First-principles data

Cd4SSeTe2 [I-42m] | DD-PBE0 | calculated widest gap near the Fermi level: 1.080 eV | calculated gap between filled and empty levels: 1.080 eV
tetragonal RuTaZr(110) slab [No. 107], 11.3 Å thick film | HSE06 | work function: 4.09 eV
cubic CrMoV₂ [No. 225] | HSE06 (remark: doubtful: it includes the strain energy of another functional's geometry) | formation energy: 0.19 eV/atom
orthorhombic Co₃FeSc₄ [No. 69] | PBEsol+DMFT | largest lasting moment of a d shell in the paramagnet: 0.377 μB | largest instantaneous moment of a d shell: 1.685 μB | mass enhancement of the quasiparticles: 1.385
KMoPO5Cl [P4/nmm], (100) surface, 6.4 Å film | r2SCAN | largest spin moment on one atom: 0.488 μB
CuGeP2 [I-42d], (110) surface, 5.6 Å film | HSE06 | density of states within about 0.2 eV of the Fermi level: 0.471 states/eV per atom
triclinic Ge₄Zn₂O₄BrCl₃ [No. 1] | rev-vdW-DF2 (remark: doubtful) | hole mass (harmonic mean over directions): 1.349 m_e
tetragonal Al₄MoTi [No. 119] | PBEsol (remark: doubtful: it relaxed to a cell whose proportions differ from the given one's by over 8%) | density of states within about 0.4 eV of the Fermi level: 0.638 states/eV per atom
RhRuTaGe, (100)-oriented slab, about 8 Å thick, with platinum in place of the outermost rhodium | rev-vdW-DF2 | work function: 4.96 eV
ZrSnS3Se [P1] | r2SCAN | density of states within about 0.4 eV of the Fermi level: 0.115 states/eV per atom
trigonal CaCsSbBr₆(112̄0) slab [No. 149], 3.7 Å thick film | r2SCAN | ionization potential: 6.57 eV
monoclinic Ca₄SrS₅(100) slab [No. 12], 17.5 Å thick film | PBEsol+D3(BJ) | calculated band gap: 1.45 eV
tetragonal Pt₄RhTa₅ [No. 123], neutral Pt vacancy (V_Pt) (site 2 of 2), supercell size: 40 atoms, reference: pure elements | r²SCAN+D3(BJ)-ATM | formation energy: 3.78 eV
cubic Li₂O [No. 225], Ge substituting for O (Ge_O), 1 of 16 replaced | r2SCAN | net spin moment of the cell: 2 μB
cubic In₂Ni₆N [No. 225] | SevenNet-0 (machine-learned potential) (remark: without LO-TO splitting) | highest zone-center phonon: 551 cm-1
InGaS2 [P21/m], (100) surface, 12.7 Å film | rVV10 | electron affinity: 4.18 eV